Computed values

lone Fe adatom at a step of Rh(100) whose edge runs along a close-packed row by transition-state theory on RPBE with PBEsol's prefactor (remark: the same calculation in r2SCAN+rVV10 missed its lab check on barriers; the prefactor is assumed, and may be tenfold off) -> step-edge exchange rate per path for adatom descent at 25 °C 0.00074 s⁻¹, step-edge exchange rate per path for adatom descent at 100 °C 1.1 s⁻¹, step-edge exchange rate per path for adatom descent at 250 °C 4200 s⁻¹, step-edge exchange rate per path for adatom descent at 400 °C 410000 s⁻¹